DFT results

We ran r²SCAN+rVV10 on the reaction Zr-O + NH3 → Zr-NH2 + H-O of one molecule with one Zr-O bond in ZrO₂ in non-crystalline form (product state at one 2.02 Å bond chosen for a low-energy transition state, attacked Zr bonded to 6 O, leaving O bonded to 3 Zr at 130° and 132° to that bond) (remark: a learned potential made the glass; other bonds change too; the attacked bond doesn't fully break) and found that its separation between the Zr under attack and the departing O is 2.31 Å, its distance of the molecule's nitrogen atom from the attacked zirconium atom is 2.31 Å, its N(molecule)–H(transferred) distance is 1.98 Å and its separation between the departing oxygen and the hydrogen being transferred is 0.98 Å.
When the gas-phase reaction MoF5(NHtBu) → MoF5 + NHtBu is calculated with ωB97M(2)//PBE0-D3(BJ) (remark: not checked against measurements), the ΔH_diss(298 K) of the bond is 226.6 kJ mol⁻¹.
We ran optB88-vdW//rev-vdW-DF2 on SiBr₂I/t-MoSi₂(112) (Si-terminated) (remark: the same calculation in rev-vdW-DF2 missed its lab check) and found that its formation energy relative to HBr(g), SiH₄(g), HI(g) and H₂(g) is -3.73 eV.
We ran transition-state theory on rev-vdW-DF2//r²SCAN+rVV10 on tricarbonyl(cycloheptatriene)molybdenum adsorbed on a full inhibitor layer of butanal (bound by butanal → C4H7O* + ½ H2; 5.9 per nm²), less one molecule per cell, on Mo (110), bare (lateral cell area: 1.54 nm²) (remark: not checked against measurements; with estimated vibrations) and found that its decadic logarithm of the molecular desorption rate constant in s⁻¹ at 150 °C is 12.8.
We ran a collision-limit estimate on CCSD(T)//PBE0-D3(BJ) on the gas-phase reaction AsCl2(OtBu) → AsCl2 + OtBu (remark: not checked against measurements) and found that its log10 of the upper limit to the high-pressure-limit rate constant (s⁻¹) at 200 °C is -14.4, its log10 of the upper limit to the high-pressure-limit rate constant (s⁻¹) at 300 °C is -8.4 and its log10 of the upper limit to the high-pressure-limit rate constant (s⁻¹) at 400 °C is -4.3.
We ran r2SCAN on Y_i in amorphous Ti₄₂C₁₇N₄₁ (optimized from starting points in the largest free-volume pockets, avg. over sites) (remark: not checked against measurements; a learned potential made the glass) and found that its solution energy referenced to bulk Y is -2.91 eV.
We ran B3LYP-D4/C-PCM on the first transition state in the aqueous cleavage of the Si-O bond of Si(OH)3-OSiF3 (a cluster model of SiO2) by OH⁻ (3 further explicit waters, etchant at 1 mol/L, associative path; at this point: Si-O forms and 2 H transfers) and found that its d(Si–O) for the bond to the leaving group is 1.730 Å, its absolute value of the imaginary frequency is 165 cm^-1, its internuclear distance of the nascent Si–O bond is 2.166 Å and its ∠(forming bond, bond to LG) is 176 deg.
When the reaction RuO(PhEt)* → RuO* + PhEt* on Ru(10-15) (PhEt: ethylbenzene) is calculated with rev-vdW-DF2 (remark: the barrier may be too low, as DFT didn't follow the whole path), the Ru-C bond length in the transition state (breaking bond) is 2.66 Å, the transition-state imaginary-mode wavenumber with immobile slab atoms, sign dropped is 62 cm^-1, the net QTAIM charge on the adsorbate in the transition state is -0.87 e and the ZPE(TS) − ZPE(reactant state) is 0.00 eV.
When Y in place of Al paired with O in place of N at the 180° domain wall on (11-20) in wurtzite AlN (the armchair inversion boundary, charge +1, defect at (0.333, 0.667, 0) and (-0.333, 0.333, 0) of the non-polar parent's cell, one defect per 107 Å² of wall) is calculated with PBEsol on r²SCAN+rVV10 geometries (remark: not checked against measurements; uncorrected for its images' field, which can attract the wall), the Eb to the domain wall (positive if attractive) is 0.140 eV and the abs(ΔE) between the two domains is 0.000 eV.
When an H that isn't a hydroxyl's at an O vacancy holding one H (charge 0; with one electron trapped on metals) in am-Ga₂O₃ is calculated with r2SCAN (remark: not checked against measurements; a learned potential made the glass; such forms are almost never the stable ones; some sites may ionize in a larger cell), the isotropic part of the hydrogen-1 hyperfine tensor averaged over 23 sites is 77 MHz, the lowest ¹H A_iso among 23 sites is -35 MHz, the highest isotropic hyperfine constant a_iso of ¹H across 23 sites is 319 MHz, the 1σ scatter of the ¹H Fermi contact coupling over 23 sites is 91 MHz, the isotropic ¹H hyperfine coupling (mean over the 7 sites where it's bonded to 1 Ga) is 119 MHz and the isotropic ¹H hyperfine coupling (mean over the 13 sites where it's bonded to 2 Ga) is 50 MHz.
We ran B3LYP-D4/C-PCM with no outer waters on [In(NH₃)(OH)(H₂O)₄]²⁺(aq) (octahedral, S = 0) and found that its distance from the most positive H to its bonded O atom is 0.973 Å, its ZPVE is 390.8 kJ mol⁻¹ and its co-ordination number of the indium centre is 6.
When an O dangling bond (backed by one Si) with added H near the interface of SiO2 on the polar faces of 4H-SiC (3.3 Å into a-SiO₂ from interface 1, SiO₂/4H-SiC(0001) (Si face)) is calculated with HSE06 (remark: one site in one model; a lower structure may be missing; this method missed its lab check), the passivation energy E_pass vs. H₂ molecules at EF = Ev + Eg/2 of 4H-SiC (exothermic if negative) is -2.79 eV.
When monoclinic HfO₂ (1̄11), hydroxylated to 2.3 terminal and 2.3 bridging OH per nm², with 1.5 HF adsorbed per nm² (lateral cell area of 1.31 nm²) is calculated with rev-vdW-DF2//r²SCAN+rVV10, the change in the vacuum level from the unmodified surface, with potentials aligned deep in the slab is -0.29 eV.
When gaseous Mo(C4H6)(CO)3⁻ (doublet, anion of: (butadiene)tricarbonylmolybdenum) is calculated with ωB97X-D3(BJ), the length of the shortest bond between central Mo and ligand C is 1.923 Å, the longest centre–ligand distance r_max(Mo–C) is 2.322 Å, the θ_min(C–Mo–C) is 88 deg, the largest C–Mo–C bond angle is 93 deg, the smallest C-Mo-C4H6 angle is 107 degrees and the largest C-Mo-C4H6 angle is 132 degrees.
We ran HSE06 on r²SCAN geometries on an O atom (bonded to 2 In and 2 Ga; 3.51 Å from the defect) at interstitial H (charge -1; as a hydroxyl; nearest metals In at 2.4 Å, In at 2.7 Å, In at 2.7 Å, In at 2.8 Å and In at 3.0 Å) in amorphous In-Ga oxide (In:Ga = 1:2) (remark: such values missed their lab check; a learned potential made the glass; it may ionize in a larger cell; metals trap two of the electrons, and in HSE06 such forms are almost never as stable as charge +1; includes a lasting rearrangement of the glass) and found that its nuclear quadrupole coupling constant C_Q of ¹⁷O is 1.69 MHz.
We ran PBE0-D3(BJ)//ωB97X-D3(BJ) on the gas-phase dissociative ionization e⁻ + InMe(vinyl) → In(vinyl)⁺ + CH3 + 2 e⁻ (remark: not checked against measurements) and found that its 0 K thermochemical threshold energy is 8.47 eV.